With LC-ωPBE-D3(BJ)/SMD//B3LYP-D4, we obtain for the aqueous cleavage of the Si-O bond of Si(CH3)(OH)2-OSiH3 (a cluster model of a low-k organosilicate) by NH2OH (by its O) (associative pathway, 3 additional explicit waters, etchant concentration 1 mol/L) (remark: this method missed its lab check) an overall free-energy barrier ΔG‡ (25 °C, largest climb from the reactants or any earlier minimum) of 100.3 kJ mol⁻¹ and a log10 of the pseudo-first-order Eyring rate constant per bond in s⁻¹ at 25 °C and 1 mol/L etchant of -4.8. With PBEsol, we obtain for Pca2₁ ZrO$_2$ with Mg on 3.12% and Nb on 6.25% of the cation sites (no applied stress, one SQS realization with cell contents Zr$_{29}$Nb$_2$MgO$_{64}$) a mean static k value at fixed strain of 27.2, a static dielectric constant along the long a axis at fixed strain of 23.3, an ε$_b$ at fixed strain (static) of 30.0 and a static relative permittivity ε$_r$ along the polar c-axis at constant strain of 28.4. Calculations on a single Cu adatom at an A-type step on Cu(111) with Ru in every other edge site with transition-state theory on r2SCAN+rVV10 with PBEsol's prefactor (remark: this method missed its lab check on barriers; the added element's arrangement is assumed) yield a hop-over (roll-over) step-descent rate per path at 25 °C of 60000 s⁻¹, a hop-over (roll-over) step-descent rate per path at 100 °C of 2e+06 s⁻¹, a hop-over (roll-over) step-descent rate per path at 250 °C of 1.1e+08 s⁻¹ and a hop-over (roll-over) step-descent rate per path at 400 °C of 9.5e+08 s⁻¹. Calculations on a V_O filled by two H in amorphous In-Ga-Zn-O, In:Ga:Zn = 3:1:1 (avg. over sites) with HSE06 (relaxed in HSE06) (remark: a learned potential made the glass; not checked against measurements) yield a ΔE‡ of the lowest-barrier H hop among metals, defect charge 0 of 0.62 eV and a metal-to-oxygen transfer barrier for one of two metal-bound H (lowest single hop, giving M–H and OH, charge state 0) of 1.33 eV. Calculations on Au on Si's site in diamond cubic Si in Fd-3m (net spin 1 μB at charge 0 and 0 μB at charge -1) with r2SCAN (remark: the spin is unsure) yield a total mass-weighted distortion ΔQ (0/-1) of 1.44 amu^½ Å and a maximum ionic displacement between the 0 and -1 charge states of 0.08 Å. With r2SCAN+rVV10, we obtain for wurtzite Al$_{0.75}$Sc$_{0.25}$N:Ca (6.25% of cation sites) with compensating N vacancies (2.08% of N sites) (no applied stress, one SQS realization with cell contents Al$_{33}$Sc$_{12}$Ca$_3$N$_{47}$) an effective coordination number (ECN) of N of 3.7 and an average bond length l$_{av}$ of N of 1.937 Å. With PBE0-D3(BJ)//ωB97X-D3(BJ), we obtain for the gas-phase dissociation tBuNH2 → (CH3)2CNH2 + CH3 (parent molecule: tert-butylamine) (remark: not checked against measurements) a D_0 of 3.25 eV. Calculations on the gas-phase reaction SiCpCl3 → SiCl3 + Cp with a collision-limit estimate on PBE0-D3(BJ) (remark: not checked against measurements) yield a common logarithm of an upper bound on the high-pressure-limit rate constant in s⁻¹ at 200 °C of -13.3, a common logarithm of an upper bound on the high-pressure-limit rate constant in s⁻¹ at 300 °C of -7.5 and a common logarithm of an upper bound on the high-pressure-limit rate constant in s⁻¹ at 400 °C of -3.4.